Simulation summary

## face-centered cubic Ac
PBEsol results
average DOS within approximately ±0.4 eV of the Fermi level: 1.597 states/eV per atom

## SbVS$_4$ (P$\bar{6}$m2, #187), vanadium-site molybdenum ($\mathrm{Mo_{V}}$), substituted fraction x = 1/4
PBE+D3(BJ) results
unit cell dimension a: 3.344 Å
unit cell dimension c: 11.80 Å
average nearest-neighbor distance at the 6-coordinate dopant site: 2.430 Å
ΔV$_{atom}$/V$_{atom}$: -0.857 %

## SnSi$_5$C$_6$ (P3m1, #156)
GFN1-xTB (tight binding) results
bulk elastic modulus: 200 GPa

## Hf$_3$S$_5$Se (P3m1, #156), neutral sulfur vacancy (VS) (site 2 of 5), 36-atom supercell
rev-vdW-DF2 results
remark: doubtful: the moment doesn't fit the electron count, so bands are partly filled on this k-mesh
total spin magnetic moment of the cell: 1.207 μ_B
maximum atom-resolved spin moment: 0.149 μ_B